Crystal, System, Method, Remark, Ionization potential [eV]
AgNbCl6, sheet, DFT (PBEsol), -, 6.61
Mo3Se5S, "freestanding sheet, biaxially strained in plane by -0.75%", DFT (PBE), doubtful, 5.48
Pb2Si2S4TeSe3, freestanding sheet, hybrid DFT (HSE06), doubtful, 5.40
Sn3MgO4, "freestanding sheet, biaxially strained in plane by -0.75%", TPSS, doubtful, 4.72
PtSe2, sheet, DFT (r2SCAN), -, 5.95
hafnium diselenide, "freestanding sheet, biaxially strained in plane by +1%", BLYP, -, 6.14
Sn2SeTe, "freestanding sheet, biaxially strained in plane by +2%", DFT (r2SCAN), -, 4.55
SnPt2Se6, freestanding sheet, DFT (r2SCAN), -, 5.75